Q: What does r²SCAN give for a barium-for-gallium substitution in cubic GaAs (charge state -1, Ba relaxed off-center) (remark: rough, as an atom is too loosely held to be harmonic)?
A: The Ba–As stretching force constant for the 3 nearest As atoms among the neighbors of Ba and of its initial site is 4.9 eV/Å² and the Ba–As bond-stretching force constant (4th closest As atom among the neighbours of Ba and of its original site) is 5.0 eV/Å².